With DFT-LDA, we obtain for a B-on-C substitution (BC) (site 6 of 8) in Si3C4 in Imm2 (6.25% B) a DOS near EF (about ±0.4 eV) of 0.040 states/eV per atom.

Calculations on a neutral Ga-on-Y antisite in YRh4NiGa2 in P4/mmm (32-atom cell) with r2SCAN meta-GGA yield a DOS near EF (about ±0.4 eV) of 0.453 states/eV per atom, a spin polarization near EF of -41.08 %, a net spin magnetic moment per cell of 6.924 μB and a maximum local spin moment of 1.095 μB.

With MS-PBEl, we obtain for TiFeCoGa in F-43m a DOS near EF (about ±0.4 eV) of 0.210 states/eV per atom.

With SOGGA, we obtain for Hf4Bi2SbP in P-3m1 a DOS near EF (about ±0.4 eV) of 0.317 states/eV per atom.

Calculations on TaNi14Zn in P4/mmm with r2SCAN meta-GGA yield a DOS near EF (about ±0.4 eV) of 0.974 states/eV per atom, a spin polarization near EF of -66.24 % and a maximum local spin moment of 0.942 μB.

Calculations on a neutral missing La atom (VLa) (14-fold site) in La3Rh2 in R-3 (30-atom cell) with r²SCAN+SOC yield a DOS near EF (about ±0.4 eV) of 0.705 states/eV per atom.

With DFT (PBEsol), we obtain for Ru substituting for Co (site 6 of 8) in Co4Ni2Cu in P3m1 (4.17% Ru) a DOS near EF (about ±0.4 eV) of 1.059 states/eV per atom, a spin polarization near EF of -47.83 %, a net spin magnetic moment per cell of 42.87 μB and a maximum local spin moment of 1.706 μB.

With r2SCAN meta-GGA, we obtain for a Li-on-Si substitution (LiSi) in Y5Si3 in P63/mcm (1 in 12) a DOS near EF (about ±0.4 eV) of 0.665 states/eV per atom.

With HSE06 hybrid DFT, we obtain for Li substituting for Mg in MgW2O6 in Pmn21 (1 in 4) a DOS near EF (about ±0.4 eV) of 0.244 states/eV per atom.

With r2SCAN meta-GGA, we obtain for Sb substituting for Si in Fe2Si in P-3m1 (8.33% Sb) (remark: doubtful) a DOS near EF (about ±0.4 eV) of 0.429 states/eV per atom, a spin polarization near EF of 30.99 %, a net spin magnetic moment per cell of 25.19 μB and a maximum local spin moment of 2.833 μB.

Calculations on a neutral Ag vacancy in Ag2TcI6 in R-3 (36-atom cell) with r²SCAN+rVV10 yield a DOS near EF (about ±0.4 eV) of 0.878 states/eV per atom.

With SCAN+rVV10, we obtain for Zr3MoC2N2 in P1 a DOS near EF (about ±0.4 eV) of 0.361 states/eV per atom.

Calculations on a neutral missing Ta atom (VTa) in Zr3TaSi2 in Fmm2 (36-atom cell) with DFT (PBEsol) yield a DOS near EF (about ±0.4 eV) of 0.566 states/eV per atom.

Calculations on La2Pd4AgSb3 in C222 with HSE06 hybrid DFT yield a DOS near EF (about ±0.4 eV) of 0.294 states/eV per atom.

Calculations on WAl5 in P6322 with LAK yield a DOS near EF (about ±0.4 eV) of 0.180 states/eV per atom.

Calculations on a Pt-on-Al substitution (PtAl) (next to 6 Al and 8 Ru) in Ru2Al3 in I4/mmm (1 in 15) with r²SCAN-L yield a DOS near EF (about ±0.4 eV) of 0.270 states/eV per atom.

Calculations on Zn substituting for Au (site 4 of 5) in Pt3Au12Ag in P4/mmm (1 in 24) with HSE06 hybrid DFT yield a DOS near EF (about ±0.4 eV) of 0.242 states/eV per atom.

Calculations on Ag2GaSnSe4 in I-4 with TM yield a DOS near EF (about ±0.4 eV) of 0.310 states/eV per atom.

Calculations on Sc4Ru2ZnGa in R-3m with r2SCAN meta-GGA yield a DOS near EF (about ±0.4 eV) of 0.510 states/eV per atom.

Calculations on RhPd3Ge4 in Pm with r2SCAN meta-GGA yield a DOS near EF (about ±0.4 eV) of 0.270 states/eV per atom.

With HSE06 hybrid DFT, we obtain for Y3IrPtAgIn3 in P3 a DOS near EF (about ±0.4 eV) of 0.445 states/eV per atom.

Calculations on a neutral missing Ta atom (VTa) (next to 5 As, 3 P and 3 Ta) in Ta3MoAs4P4 in Cm (36-atom cell) with SCAN+rVV10 yield a DOS near EF (about ±0.4 eV) of 0.316 states/eV per atom.

Calculations on a neutral Co vacancy in Co3Cu3S8 in R-3m (28-atom cell) with r2SCAN meta-GGA yield a DOS near EF (about ±0.4 eV) of 0.492 states/eV per atom.

With DFT-LDA, we obtain for a N-on-S substitution (N_{S}) (4-fold site) in Ag2V3S6Te in P-62m (5.56% N) a DOS near EF (about ±0.4 eV) of 0.421 states/eV per atom.

Calculations on an In-on-Mo substitution (InMo) in lacunar spinel Mo4AlS8 in F-43m (1 in 8) with HLE17 yield a DOS near EF (about ±0.4 eV) of 0.224 states/eV per atom, a spin polarization near EF of -28.86 %, a net spin magnetic moment per cell of 0.776 μB and a maximum local spin moment of 0.838 μB.

With r²SCAN-L, we obtain for a neutral missing Zr atom (VZr) (next to 1 C and 2 O) in Zr4CO in P2/m (24-atom cell) a DOS near EF (about ±0.4 eV) of 0.747 states/eV per atom.

Calculations on a Pb-on-Ti substitution (PbTi) in beta-Ti3Au (1 in 24) with DFT (PBEsol) yield a DOS near EF (about ±0.4 eV) of 1.086 states/eV per atom.

With HSE12s, we obtain for Zr2Ir3In2 in R-3m a DOS near EF (about ±0.4 eV) of 0.236 states/eV per atom.

With r2SCAN meta-GGA, we obtain for a neutral missing Zr atom (VZr) in Sc2ZrS3 in P63/mmc (36-atom cell) a DOS near EF (about ±0.4 eV) of 0.480 states/eV per atom.

Calculations on Mg substituting for Zn in Ca2Zn3Al in P63/mmc (1 in 18) with r²SCAN+SOC yield a DOS near EF (about ±0.4 eV) of 0.377 states/eV per atom.

Calculations on a neutral missing Ta atom (VTa) in TaGe2 in P3112 (27-atom cell) with AM05 yield a DOS near EF (about ±0.4 eV) of 0.327 states/eV per atom.

Calculations on a neutral missing Ti atom (VTi) (site 3 of 3) in NbTi5O12 in C2/m (36-atom cell) with HISS yield a DOS near EF (about ±0.4 eV) of 0.240 states/eV per atom.